First-principles data

Gd-doped wurtzite AlN with Gd on 33.3% of cation sites, 0 GPa, Al₃₂Gd₁₆N₄₈ quasirandom supercell, single configuration
functional: LDA
longitudinal bulk acoustic wave velocity along the c axis, open circuit: 6.82 km/s

wz-AlN:Be,Ti with 8.33% Be and 8.33% Ti as percentages of all cation sites, 0 GPa, Al₄₀Be₄Ti₄N₄₈ quasirandom supercell, single configuration
functional: PBEsol
longitudinal bulk acoustic wave velocity along the c axis, open circuit: 10.07 km/s

wurtzite GaN with Y on 33.3% of the cation sites, (0001) film at +3% biaxial strain, one quasi-random Ga32Y16N48 cell
functional: PBEsol
remark: not checked against measurements
longitudinal bulk acoustic wave velocity along the c axis, open circuit: 6.28 km/s

Y-doped wurtzite Al₀.₆₇Sc₀.₃₃N with Y on 8.33% of cation sites, (0001) film, +3% epitaxial strain, one Al₂₈Sc₁₆Y₄N₄₈ SQS supercell
functional: r2SCAN
remark: not checked against measurements
longitudinal bulk acoustic wave velocity along the c axis, open circuit: 7.95 km/s

Dy-doped wurtzite GaN with Dy on 8.33% of cation sites, 0 GPa, Ga₄₄Dy₄N₄₈ quasirandom supercell, single configuration
functional: r2SCAN+rVV10
remark: not checked against measurements
longitudinal bulk acoustic wave velocity along the c axis, open circuit: 7.34 km/s

La-doped wurtzite Al₀.₆₇Sc₀.₃₃N with La on 16.7% of cation sites, (0001) film, +3% epitaxial strain, one Al₂₄Sc₁₆La₈N₄₈ SQS supercell
functional: PBEsol
remark: not checked against measurements
longitudinal bulk acoustic wave velocity along the c axis, open circuit: 6.89 km/s

wurtzite AlN with Be on 18.8% of the cation sites and compensating vacancies on 6.25% of the N sites, 0 GPa, Al₃₉Be₉N₄₅ quasirandom supercell, single configuration
functional: PBEsol
longitudinal bulk acoustic wave velocity along the c axis, open circuit: 10.40 km/s

Dy-doped wurtzite AlN with Dy on 33.3% of cation sites, 0 GPa, Al₃₂Dy₁₆N₄₈ quasirandom supercell, single configuration
functional: PBEsol
longitudinal bulk acoustic wave velocity along the c axis, open circuit: 6.63 km/s

wz-AlN:Zn,Si with 16.7% Zn and 16.7% Si as percentages of all cation sites, 0 GPa, Al₃₂Zn₈Si₈N₄₈ quasirandom supercell, single configuration
functional: LDA
longitudinal bulk acoustic wave velocity along the c axis, open circuit: 10.19 km/s

Ge-doped wurtzite AlN with Ge on 6.25% of cation sites and charge-compensating vacancies on 2.08% of cation sites, 0 GPa, Al₄₄Ge₃N₄₈ quasirandom supercell, single configuration
functional: PBEsol
longitudinal bulk acoustic wave velocity along the c axis, open circuit: 10.33 km/s

wurtzite Al₀.₆₇Sc₀.₃₃N co-doped with Be on 8.33% of cation sites and O on 8.33% of anion sites, 0 GPa, Al₂₈Sc₁₆Be₄N₄₄O₄ quasirandom supercell, single configuration
functional: PBEsol
longitudinal bulk acoustic wave velocity along the c axis, open circuit: 8.06 km/s

Sc-doped wurtzite ZnO with Sc on 4.17% of cation sites and charge-compensating vacancies on 2.08% of cation sites, 0 GPa, Zn₄₅Sc₂O₄₈ quasirandom supercell, single configuration
functional: r2SCAN
remark: not checked against measurements
longitudinal bulk acoustic wave velocity along the c axis, open circuit: 5.81 km/s